First-principles data

When the (100) La$_2$Ni$_2$In surface (space group P4/mbm) (t$_{film}$ = 7.5 Å) is calculated with PBEsol, the specific surface energy is 1.20 J/m2.
When the (010) oP10-iron tetraboride surface (t$_{film}$ = 10.5 Å) is calculated with LDA (remark: doubtful: it includes the strain energy of another functional's geometry), the specific surface energy is 4.09 J/m2.
When the (100) Ga$_5$As$_4$Sb surface (space group Imm2) (t$_{film}$ = 6.1 Å) is calculated with PBEsol, the specific surface energy is 0.69 J/m2.
When the (11$\bar{2}$0) TlNaF$_2$ surface (space group R$\bar{3}$m) (t$_{film}$ = 7.0 Å) is calculated with LDA, the specific surface energy is 0.48 J/m2.
We ran PBEsol on the (11$\bar{2}$0) PbCdTe$_2$ surface (space group R$\bar{3}$m) (t$_{film}$ = 4.4 Å) (remark: doubtful: it includes the strain energy of another functional's geometry) and found that its specific surface energy is 0.25 J/m2.
We ran PBEsol on the (110) surface of Ac (space group Fm-3m) (5.9 Å film) and found that its specific surface energy is 0.82 J/m2.
When the (110) SnSiO$_4$ surface (space group I4$_1$/amd) (t$_{film}$ = 4.6 Å) is calculated with revPBE+D3(BJ) (remark: doubtful: it includes the strain energy of another functional's geometry), the specific surface energy is 1.37 J/m2.
When the (0001) 4H-silver surface (space group P6$_3$/mmc) (t$_{film}$ = 11.7 Å) is calculated with PBEsol, the specific surface energy is 1.02 J/m2. In the lab, Ag (Fm-3m) shows a mean surface energy of 1.1 J/m² (solid-vapour, at the melting point).
When the (0001) hcp yttrium surface (space group P6$_3$/mmc) (t$_{film}$ = 8.4 Å) is calculated with SevenNet-0 (machine-learned potential), the specific surface energy is 0.52 J/m2.
We ran PBEsol on the (001) rocksalt titanium nitride surface (t$_{film}$ = 4.2 Å) and found that its specific surface energy is 1.60 J/m2.
We ran r2SCAN on the (110) chalcopyrite AGSe surface (t$_{film}$ = 8.4 Å) and found that its specific surface energy is 0.34 J/m2.
We ran LDA on the (001) α-molybdenum disilicide surface (t$_{film}$ = 11.7 Å) and found that its specific surface energy is 2.67 J/m2.